First-principles data

Compound, Space group, System, Functional, Result
Pt2Ge3, Pnma, -, DFT-PBEsol, density of states within about 0.4 eV of the Fermi level 0.263 states/eV per atom
NiCdO₄, Imma, at a pressure of 6 GPa, DFT-PBEsol, density of states within about 0.4 eV of the Fermi level 0.257 states/eV per atom
GaBN₂, R3m, -, PET-OMAD-S (machine-learned potential), volume 8.6 Å³/atom
LiHS, Pmc2₁, "-3% strain along the [010] axis, no transverse cell relaxation", DFT-PBEsol, lowest optical phonon at the zone centre (negative if imaginary) -45.85 cm⁻¹; mean electronic relative permittivity 3.359; long-wavelength refractive index (mean over directions) 1.833
Ta2Al3C4, P63/mmc, -2% biaxial strain in the (11-20) plane, DFT-PBEsol, volume 10.8 Å³/atom
Hf2TaC3, I4/mmm, -, PET-MAD-S 1.6 (machine-learned potential), shear modulus (Hill average) 164.6 GPa; Young's modulus (Hill average) 399.6 GPa; elastic constant C11 442.1 GPa; elastic constant C12 181.7 GPa; elastic constant C13 72.93 GPa; elastic constant C33 557.3 GPa
InB₃N₄, P-43m, -, vdW-DF2, bulk modulus 228 GPa
Fe2PtPd9, P4/mmm, -, DFT-PBE, density of states within about 0.4 eV of the Fermi level 1.079 states/eV per atom; spin polarisation near the Fermi level -29.51 %; largest spin moment on one atom 3.241 μB